DFT (PBEsol) predicts that ordered GeS₀.₅Se₀.₅ in C2/m has a lattice constant a of 12.78 Å, a lattice constant b of 3.852 Å, a lattice constant c of 6.666 Å, a density of 5.268 g/cm³, a mean distance to the nearest neighbour of 2.704 Å and a β of the conventional cell of 99.95 °. DFT (PBE) predicts that Fe₇Pt₈Co in Cmmm has a density of states within about 0.4 eV of the Fermi level of 0.791 states/eV per atom, a spin polarisation near the Fermi level of -36.78 % and a largest spin moment on one atom of 2.938 μB. DFT (PBE) gives Pd2PtCo3O6 in C2/m (at 2.5 GPa) a lattice constant a of 11.99 Å, a lattice constant b of 2.844 Å, a lattice constant c of 8.858 Å, a density of 9.052 g/cm³, a mean distance to the nearest neighbour of 1.929 Å and a shortest distance from Pt to its first shell of neighbours of 1.997 Å. vdW-DF-cx predicts that MoWO₅ in I4mm has a formation energy of -1.98 eV per atom. LAK gives tungsten phosphide in P6̄m2 (under 2.5 GPa) a computed band gap of 0.00 eV. As measured, WP (B31, Pnma) at ambient pressure has a band gap of 0 eV (a metal, no gap). BLYP+D3 gives Cs₂PbZnBr₆ in Pmm2 a mean electron effective mass of 0.37 electron masses. MACE-MPA-0 (machine-learned potential) gives KZn₄PO₃ in P6̄m2 a volume of 16.4 Å³ per atom. DFT (PBEsol) gives MgZnO2 in P-6m2 (-2.25% biaxial strain in the (10-10) plane, other dimensions held) a hole mass (harmonic mean over directions) of 0.994 m_e, an energy relative to the unstrained cell of 12.04 meV/atom and a mean in-plane stress, positive in tension of -7.758 GPa.